First-principles data

formula  space group  system  method  remark  result
In$_{4}$As$_{2}$PSb  I$\bar{4}$  -  r2SCAN meta-GGA  without LO-TO splitting  ω$_{max}$(Γ) 295 cm-1
NbAu$_{5}$  Cmmm  -0.8% uniaxial strain along [001]  MACE-MPA-0 (machine-learned potential)  doubtful: it relaxed to a cell whose proportions differ from the given one's by over 8%  strain energy per atom 0.209 meV/atom; uniaxial stress σ (positive in tension) -0.458 GPa
InGeSb  P6$_{3}$mc  on the lattice of InSnSb  OFR2  -  DOS within ~0.2 eV of E$_{F}$ 0.371 states/eV per atom
CaSc$_{2}$O$_{4}$  P2$_{1}$/m  -  r2SCAN meta-GGA  -  mean Sc-site bond distance (CN = 6) 2.108 Å